First-principles data

hybrid DFT (HSE06) run on Sc-Os compound ScOs2 (space group #194) (remark: not checked against measurements) finished: a-axis ρ₀λ figure of merit in the constant-mean-free-path approximation = 19.5 ×10⁻¹⁶ Ω m², c-axis ρ₀λ figure of merit in the constant-mean-free-path approximation = 6.43 ×10⁻¹⁶ Ω m², direction-averaged ρ₀λ product (constant mean free path approximation) = 11.6 ×10⁻¹⁶ Ω m²
r2SCAN+SOC run on low-temperature Ni3Sn2, crystal structure from r2SCAN, cell edges b, a, c in order of increasing length finished: a-axis ρ₀λ figure of merit in the constant-mean-free-path approximation = 10.4 ×10⁻¹⁶ Ω m², ρ₀λ product along b (constant mean free path approximation) = 17.0 ×10⁻¹⁶ Ω m², c-axis ρ₀λ figure of merit in the constant-mean-free-path approximation = 20.7 ×10⁻¹⁶ Ω m², ρλ product (constant mean free path, from the direction-averaged conductivity) = 14.8 ×10⁻¹⁶ Ω m²
DFT (r2SCAN) run on tetragonal Mo5Si3 (space group I4/mcm) (remark: not checked against measurements) finished: a-axis ρ₀λ figure of merit in the constant-mean-free-path approximation = 15.2 ×10⁻¹⁶ Ω m², c-axis ρ₀λ figure of merit in the constant-mean-free-path approximation = 17.7 ×10⁻¹⁶ Ω m², direction-averaged ρ₀λ product (constant mean free path approximation) = 15.9 ×10⁻¹⁶ Ω m²
LAK run on tungsten aluminum boride WAlB (space group #63), relaxed using the r2SCAN functional, c the shortest axis and b the longest finished: a-axis ρ₀λ figure of merit in the constant-mean-free-path approximation = 14.5 ×10⁻¹⁶ Ω m², ρ₀λ product along b (constant mean free path approximation) = 53.9 ×10⁻¹⁶ Ω m², c-axis ρ₀λ figure of merit in the constant-mean-free-path approximation = 24.4 ×10⁻¹⁶ Ω m², ρλ product (constant mean free path, from the direction-averaged conductivity) = 23.3 ×10⁻¹⁶ Ω m²
RPBE run on Sr-Au compound SrAu5 (space group #191) (remark: not checked against measurements) finished: a-axis ρ₀λ figure of merit in the constant-mean-free-path approximation = 16.4 ×10⁻¹⁶ Ω m², c-axis ρ₀λ figure of merit in the constant-mean-free-path approximation = 8.99 ×10⁻¹⁶ Ω m², direction-averaged ρ₀λ product (constant mean free path approximation) = 12.9 ×10⁻¹⁶ Ω m²
r2SCAN+SOC run on Li-Ru-Ga compound LiRuGa2 (space group #225), r²SCAN geometry finished: ρ₀λ figure of merit in the constant-mean-free-path approximation = 8.84 ×10⁻¹⁶ Ω m²
DFT (r2SCAN) run on La-Au compound LaAu2 (space group #191), r²SCAN geometry (remark: the lattice has imaginary phonons at 295 K in one or more functionals) finished: a-axis ρ₀λ figure of merit in the constant-mean-free-path approximation = 10.9 ×10⁻¹⁶ Ω m², c-axis ρ₀λ figure of merit in the constant-mean-free-path approximation = 16.4 ×10⁻¹⁶ Ω m², ρλ product (constant mean free path, from the direction-averaged conductivity) = 12.3 ×10⁻¹⁶ Ω m²
hybrid DFT (HSE06) run on Ta-Zn compound TaZn2 (space group #194), r²SCAN geometry finished: a-axis ρ₀λ figure of merit in the constant-mean-free-path approximation = 32.5 ×10⁻¹⁶ Ω m², c-axis ρ₀λ figure of merit in the constant-mean-free-path approximation = 21.5 ×10⁻¹⁶ Ω m², ρλ product (constant mean free path, from the direction-averaged conductivity) = 27.8 ×10⁻¹⁶ Ω m²
hybrid DFT (HSE06) run on Ca-Pt-Ga compound CaPtGa (space group #62), crystal structure from r2SCAN, cell edges b, a, c in order of increasing length finished: a-axis ρ₀λ figure of merit in the constant-mean-free-path approximation = 14.1 ×10⁻¹⁶ Ω m², ρ₀λ product along b (constant mean free path approximation) = 10.5 ×10⁻¹⁶ Ω m², c-axis ρ₀λ figure of merit in the constant-mean-free-path approximation = 24.2 ×10⁻¹⁶ Ω m², ρλ product (constant mean free path, from the direction-averaged conductivity) = 14.5 ×10⁻¹⁶ Ω m²
DFT (r2SCAN) run on hafnium copper silicide HfCuSi (space group #62), crystal structure from r2SCAN, cell edges b, a, c in order of increasing length finished: a-axis ρ₀λ figure of merit in the constant-mean-free-path approximation = 13.7 ×10⁻¹⁶ Ω m², ρ₀λ product along b (constant mean free path approximation) = 21.5 ×10⁻¹⁶ Ω m², c-axis ρ₀λ figure of merit in the constant-mean-free-path approximation = 23.2 ×10⁻¹⁶ Ω m², ρλ product (constant mean free path, from the direction-averaged conductivity) = 18.4 ×10⁻¹⁶ Ω m²
DFT (r2SCAN) run on delta-Ni2Al3, r²SCAN geometry finished: a-axis ρ₀λ figure of merit in the constant-mean-free-path approximation = 12.3 ×10⁻¹⁶ Ω m², c-axis ρ₀λ figure of merit in the constant-mean-free-path approximation = 20.7 ×10⁻¹⁶ Ω m², ρλ product (constant mean free path, from the direction-averaged conductivity) = 14.3 ×10⁻¹⁶ Ω m²
hybrid DFT (HSE06) run on Ta5As4 (space group I4/m), r2SCAN structure finished: a-axis ρ₀λ figure of merit in the constant-mean-free-path approximation = 45.0 ×10⁻¹⁶ Ω m², c-axis ρ₀λ figure of merit in the constant-mean-free-path approximation = 19.8 ×10⁻¹⁶ Ω m², ρλ product (constant mean free path, from the direction-averaged conductivity) = 31.6 ×10⁻¹⁶ Ω m²
DFT (PBEsol) run on NaTl (space group P63/mmc), r2SCAN structure finished: a-axis ρ₀λ figure of merit in the constant-mean-free-path approximation = 27.5 ×10⁻¹⁶ Ω m², c-axis ρ₀λ figure of merit in the constant-mean-free-path approximation = 200 ×10⁻¹⁶ Ω m², ρλ product (constant mean free path, from the direction-averaged conductivity) = 38.5 ×10⁻¹⁶ Ω m²
r2SCAN+SOC run on Zr5AgIn3 (space group P63/mcm), r2SCAN structure finished: a-axis ρ₀λ figure of merit in the constant-mean-free-path approximation = 31.9 ×10⁻¹⁶ Ω m², c-axis ρ₀λ figure of merit in the constant-mean-free-path approximation = 9.92 ×10⁻¹⁶ Ω m², ρλ product (constant mean free path, from the direction-averaged conductivity) = 18.4 ×10⁻¹⁶ Ω m²
r2SCAN+SOC run on Ca-Cu-In compound CaCu4In (space group #216), r²SCAN geometry finished: ρ₀λ figure of merit in the constant-mean-free-path approximation = 11.9 ×10⁻¹⁶ Ω m²
RPBE run on C15 Al2Ca (space group #227) (remark: not checked against measurements) finished: ρ₀λ figure of merit in the constant-mean-free-path approximation = 11.6 ×10⁻¹⁶ Ω m²
r2SCAN+SOC run on La-Ni-In compound La11Ni4In9 (space group #65), relaxed using the r2SCAN functional, c the shortest axis and b the longest finished: a-axis ρ₀λ figure of merit in the constant-mean-free-path approximation = 76.0 ×10⁻¹⁶ Ω m², ρ₀λ product along b (constant mean free path approximation) = 56.2 ×10⁻¹⁶ Ω m², c-axis ρ₀λ figure of merit in the constant-mean-free-path approximation = 16.7 ×10⁻¹⁶ Ω m², ρλ product (constant mean free path, from the direction-averaged conductivity) = 33.0 ×10⁻¹⁶ Ω m²
r2SCAN+SOC run on B2 AuCd (space group #221) (remark: not checked against measurements; the lattice has imaginary phonons at 295 K in one or more functionals) finished: ρ₀λ figure of merit in the constant-mean-free-path approximation = 9.40 ×10⁻¹⁶ Ω m²
RPBE run on CrB-type ScSi (remark: not checked against measurements) finished: a-axis ρ₀λ figure of merit in the constant-mean-free-path approximation = 41.8 ×10⁻¹⁶ Ω m², ρ₀λ product along b (constant mean free path approximation) = 30.2 ×10⁻¹⁶ Ω m², c-axis ρ₀λ figure of merit in the constant-mean-free-path approximation = 7.11 ×10⁻¹⁶ Ω m², direction-averaged ρ₀λ product (constant mean free path approximation) = 15.2 ×10⁻¹⁶ Ω m²
hybrid DFT (HSE06) run on FeB-type TiB (remark: not checked against measurements) finished: a-axis ρ₀λ figure of merit in the constant-mean-free-path approximation = 19.6 ×10⁻¹⁶ Ω m², ρ₀λ product along b (constant mean free path approximation) = 5.91 ×10⁻¹⁶ Ω m², c-axis ρ₀λ figure of merit in the constant-mean-free-path approximation = 16.7 ×10⁻¹⁶ Ω m², direction-averaged ρ₀λ product (constant mean free path approximation) = 10.7 ×10⁻¹⁶ Ω m²
DFT (r2SCAN) run on Re2SbO6 (space group #15), structure optimized with r2SCAN, axes chosen so that a > c > b finished: ρλ product (constant mean free path, from the direction-averaged conductivity) = 29.4 ×10⁻¹⁶ Ω m²
DFT (r2SCAN) run on Nb-Rh compound NbRh (space group #10) (remark: not checked against measurements; the phonons aren't converged; the lattice has imaginary phonons at 295 K in one or more functionals) finished: ρ·λ figure of merit along a (xx, constant mean free path) = 6.75 ×10⁻¹⁶ Ω m², ρλ product (constant mean free path), yy, along b = 6.55 ×10⁻¹⁶ Ω m², (ρλ)_zz, constant mean free path = 11.8 ×10⁻¹⁶ Ω m², ρλ product (constant mean free path), xz = -0.238 ×10⁻¹⁶ Ω m², direction-averaged ρ₀λ product (constant mean free path approximation) = 7.77 ×10⁻¹⁶ Ω m²
RPBE run on Ti3AlC2 (space group P63/mmc) (remark: not checked against measurements) finished: a-axis ρ₀λ figure of merit in the constant-mean-free-path approximation = 14.9 ×10⁻¹⁶ Ω m², c-axis ρ₀λ figure of merit in the constant-mean-free-path approximation = 64.8 ×10⁻¹⁶ Ω m², direction-averaged ρ₀λ product (constant mean free path approximation) = 20.1 ×10⁻¹⁶ Ω m²
hybrid DFT (HSE06) run on platinum antimonide Pt3Sb (space group #139), r²SCAN geometry finished: a-axis ρ₀λ figure of merit in the constant-mean-free-path approximation = 39.4 ×10⁻¹⁶ Ω m², c-axis ρ₀λ figure of merit in the constant-mean-free-path approximation = 176 ×10⁻¹⁶ Ω m², ρλ product (constant mean free path, from the direction-averaged conductivity) = 53.1 ×10⁻¹⁶ Ω m²